Formula, Space group, Functional, Result
Zn₄Ni₃Mg, No. 123, r2SCAN meta-GGA, mean atomic volume 12.7 Å^3/atom
Ga₁₂Ni₆Ba, No. 166, r2SCAN meta-GGA, electron occupation of the 5p subshell per barium atom 5.9; barycentre of the filled part of the Ba 5p band referenced to the Fermi energy -14.02 eV; electron occupation of the 3d subshell per nickel atom 8.9; barycentre of the filled part of the Ni 3d band referenced to the Fermi energy -2.46 eV; electron occupation of the 4s subshell per gallium atom 1.1; barycentre of the filled part of the Ga 4s band referenced to the Fermi energy -6.81 eV
SiAs, No. 36, r2SCAN+rVV10, "c-axis hole mass mh,c 1.1 mₑ; effective hole mass parallel to a 1.3 mₑ; hole mass along the b-axis 2.5 mₑ"
NiMgCs₂Br₆, No. 166, r2SCAN+U+rVV10, electron occupation of the 5p subshell per cesium atom 6.0; centre of gravity of the occupied Cs 5p states with respect to the top of the valence band -6.55 eV; electron occupation of the 3d subshell per nickel atom 8.3; centre of gravity of the occupied Ni 3d states with respect to the top of the valence band -3.53 eV; electron occupation of the 4p subshell per bromine atom 5.7; centre of gravity of the occupied Br 4p states with respect to the top of the valence band -1.45 eV